Simulation summary

At the optB86b-vdW+SOC level, NbAu$_2$Co in P4/mmm (cell parameters taken from NbIr$_2$Co) shows a mean density of states in a window of roughly ±0.2 eV centred on E$_F$ of 1.626 states/eV per atom and a largest atomic spin magnetic moment of 0.002 Bohr magnetons.